trigonal Mo3WSe4Te4 (No. 156), [1-100]–[11-20] shear strain: +2.25%
functional: r2SCAN+D3(BJ)
mean nearest-neighbour distance: 2.616 Å
minimum first-shell distance around Se: 2.540 Å
largest Se–ligand distance in the first coordination shell: 2.563 Å

trigonal Bi2CoO6 (No. 162)
functional: DFT (r2SCAN)
remark: doubtful: two programs disagree under PBEsol
mean nearest-neighbour distance: 2.119 Å
length of lattice vector c: 4.387 Å
average Bi-site bond length (6 nearest neighbors): 2.131 Å

orthorhombic MoTa3 (No. 63), constrained to the V3Mo lattice
functional: DFT (r2SCAN)
mean nearest-neighbour distance: 2.597 Å
first-shell ⟨d⟩ at the Ta site: 2.699 Å

trigonal Al2Pt2LuMg (No. 164), constrained to the MgLaPt2Al2 lattice
functional: DFT (r2SCAN)
mean nearest-neighbour distance: 2.713 Å
average Lu-site bond length (14 nearest neighbors): 3.330 Å